First-principles data

crystal	method	remark	result
melt-quenched amorphous In0.47Zn0.3Ga0.23O1.35	r²SCAN+rVV10	a learned potential made the glass; this method failed its lab check; its conductivities tend to be low	κ_AF at 100 K 0.452 W/(m K); κ_AF at 150 K 0.586 W/(m K); κ_AF at 200 K 0.677 W/(m K); κ_AF at 250 K 0.739 W/(m K); κ_AF at 400 K 0.832 W/(m K); κ_AF at 500 K 0.859 W/(m K)
melt-quenched amorphous Sn0.38Zn0.36Ga0.26O1.51	r²SCAN+rVV10	a learned potential made the glass; this method failed its lab check; its conductivities tend to be low	κ_AF at 600 K 0.935 W/(m K)